Relaxed structures from a DFT study of the etch step O3(g) → O (on 1 S) + O2 (near the surface, with no covalent bond to it) (O3 breaking its O-O bond) on monolayer MoS2

They can include metastable forms and reference structures, such as a clean host or a free molecule. Learned potentials proposed many of the starting structures, and made any amorphous part.

A slab (Mo16O3S32), relaxed in r2SCAN+rVV10 with the first atom held:
51
Lattice="12.6927 0 0 -6.3464 10.9922 0 0 0 20" pbc="T T F"
S 1.587 0.916 6
S 4.763 0.914 6.002
S 7.935 0.914 6.003
S 11.108 0.915 6.003
S 0.001 3.663 6.001
S 3.175 3.664 6.001
S 6.348 3.663 6.003
S 9.521 3.662 6.002
S -1.585 6.412 6.002
S 1.588 6.412 6.002
S 4.76 6.411 6.002
S 7.935 6.41 6.001
S -3.17 9.159 6.001
S 0.002 9.159 6.003
S 3.175 9.16 6.004
S 6.346 9.159 6
Mo 0 1.832 7.559
Mo 3.176 1.833 7.555
Mo 6.349 1.831 7.558
Mo 9.522 1.83 7.558
Mo -1.585 4.58 7.556
Mo 1.587 4.579 7.556
Mo 4.761 4.579 7.558
Mo 7.935 4.579 7.557
Mo -3.171 7.327 7.557
Mo 0.002 7.327 7.558
Mo 3.175 7.327 7.558
Mo 6.348 7.326 7.555
Mo -4.76 10.073 7.554
Mo -1.585 10.075 7.558
Mo 1.589 10.075 7.559
Mo 4.762 10.076 7.559
S 1.588 0.913 9.099
S 4.762 0.915 9.112
S 7.936 0.915 9.114
S 11.108 0.916 9.116
S 0.001 3.665 9.111
S 3.173 3.662 9.112
S 6.348 3.663 9.113
S 9.522 3.663 9.113
S -1.585 6.411 9.112
S 1.588 6.411 9.113
S 4.762 6.411 9.112
S 7.934 6.411 9.112
S -3.173 9.159 9.112
S 0.001 9.159 9.114
S 3.176 9.159 9.115
S 6.35 9.157 9.11
O 0.873 2.051 11.799
O -5.662 10.893 11.832
O 1.233 0.944 12.296

A slab (Mo16O3S32), relaxed in r2SCAN+rVV10 with the first atom held:
51
Lattice="12.6927 0 0 -6.3464 10.9922 0 0 0 20" pbc="T T F"
S 1.587 0.916 6
S 4.763 0.914 6.002
S 7.935 0.914 6.004
S 11.108 0.915 6.004
S 0.001 3.663 6.003
S 3.175 3.665 6.002
S 6.347 3.663 6.004
S 9.521 3.663 6.003
S -1.584 6.411 6.003
S 1.588 6.411 6.004
S 4.76 6.411 6.004
S 7.934 6.411 6.003
S -3.17 9.158 6.001
S 0.003 9.159 6.004
S 3.175 9.16 6.005
S 6.345 9.158 6.001
Mo 0 1.832 7.561
Mo 3.176 1.833 7.556
Mo 6.348 1.83 7.559
Mo 9.522 1.83 7.558
Mo -1.585 4.579 7.557
Mo 1.587 4.579 7.558
Mo 4.761 4.579 7.559
Mo 7.934 4.579 7.558
Mo -3.171 7.327 7.558
Mo 0.002 7.327 7.559
Mo 3.175 7.327 7.56
Mo 6.348 7.327 7.558
Mo -4.759 10.072 7.554
Mo -1.585 10.074 7.558
Mo 1.589 10.075 7.56
Mo 4.762 10.076 7.56
S 1.59 0.912 9.098
S 4.762 0.914 9.113
S 7.935 0.915 9.115
S 11.107 0.916 9.117
S 0 3.665 9.114
S 3.173 3.661 9.114
S 6.348 3.663 9.114
S 9.522 3.663 9.113
S -1.585 6.411 9.114
S 1.588 6.41 9.115
S 4.761 6.411 9.114
S 7.935 6.411 9.113
S -3.173 9.159 9.112
S 0.002 9.159 9.115
S 3.176 9.159 9.116
S 6.351 9.159 9.111
O 1.177 2.065 11.815
O -5.772 10.984 11.808
O 1.319 0.898 12.285

A slab (Mo16O3S32), relaxed in r2SCAN+rVV10 with the first atom held:
51
Lattice="12.6927 0 0 -6.3464 10.9922 0 0 0 20" pbc="T T F"
S 1.587 0.916 6
S 4.758 0.916 6.002
S 7.93 0.915 5.999
S 11.105 0.915 5.999
S -0.001 3.667 6.001
S 3.172 3.665 6.002
S 6.345 3.666 6.001
S 9.518 3.668 6
S -1.587 6.415 6.003
S 1.585 6.414 6.003
S 4.758 6.414 6.001
S 7.933 6.414 6.001
S -3.174 9.161 6.003
S -0.001 9.162 6.004
S 3.172 9.162 6.003
S 6.345 9.161 6.001
Mo 0.001 1.834 7.554
Mo 3.171 1.833 7.558
Mo 6.345 1.833 7.556
Mo 9.515 1.834 7.553
Mo -1.588 4.582 7.557
Mo 1.585 4.582 7.557
Mo 4.758 4.581 7.557
Mo 7.932 4.582 7.556
Mo -3.174 7.33 7.558
Mo -0.001 7.33 7.559
Mo 3.172 7.33 7.557
Mo 6.346 7.329 7.555
Mo -4.762 10.077 7.557
Mo -1.588 10.077 7.558
Mo 1.587 10.078 7.559
Mo 4.759 10.076 7.559
S 1.583 0.917 9.112
S 4.759 0.918 9.113
S 7.933 0.921 9.11
S 11.103 0.92 9.096
S -0.002 3.666 9.112
S 3.172 3.665 9.112
S 6.345 3.665 9.112
S 9.518 3.665 9.111
S -1.588 6.414 9.113
S 1.586 6.414 9.113
S 4.759 6.414 9.112
S 7.931 6.414 9.112
S -3.175 9.162 9.113
S -0.001 9.162 9.114
S 3.172 9.16 9.115
S 6.346 9.159 9.112
O 9.782 0.466 11.802
O 5.536 10.959 11.808
O 10.939 0.672 12.273
